According to SevenNet-l3i5 (machine-learned potential), hexagonal BaAsP (#191) (2/2 superlattice) has a V/N of 28 Å³ per atom. At the DFT-LDA level, a 2D sheet of MoSSe (untwisted bilayer, Se facing a hollow of the other layer) shows a calculated E$_g$ of 0.9 eV.